DFT results

ZnO (000-1) contacted by TaN; r²SCAN; interface energy -2.04 J/m²
Zn on ZnSe(001); r²SCAN; interface energy 0.63 J/m²
Fe2P on β-Ga2O3(100); r²SCAN; interface energy 1.49 J/m²
BAs (001) contacted by TaN; r²SCAN; interface energy 0.58 J/m²
Yb on ZnTe(110); r²SCAN; interface energy -3.50 J/m²
InGaP2 (001) contacted by Yb; r²SCAN; interface energy -2.68 J/m²
3C-SiC (100) contacted by MnCoSi; r²SCAN; interface energy 2.69 J/m²
Ni2In on ZnSe(001); r²SCAN; interface energy 0.73 J/m²